Computed values

Calculations on the band of the Si-O stretch of OH bonded to Hf and Si (one mode per cell) at the reacting site after the step Ge-O-H* + Hf(NMe2)4 → Ge-O-Hf(NMe2)3* + HNMe2 (earlier: GeCl4 binds at O-H and loses Cl as HCl, then H2O replaces the grafted group's Cl with OH, releasing HCl (three times)) on OH-terminated α-cristobalite SiO$_2$(101) with 4.9 single Si-OH groups per nm² (1.6 nm² cell) with r2SCAN+rVV10 (remark: the product may have lower forms) yield an avg. bond length (stretching bonds) of 1.653 Å and a Cartesian IFC between the bonded atoms in the bond direction of 22.0 eV/Å².
With rev-vdW-DF2, we obtain for the band of the symmetric C-H stretch of CH2 bonded to C and N (the lower in wavenumber of 2 such; one mode per cell) at the reacting site after the step Hf(NEtMe)4 → Hf(NEtMe)3* + NEtMe* on p(2×2) asymmetric-dimer phase of bare Ge(100) (1.3 nm² cell) (remark: the product may have lower forms) an avg. bond length (stretching bonds) of 1.113 Å.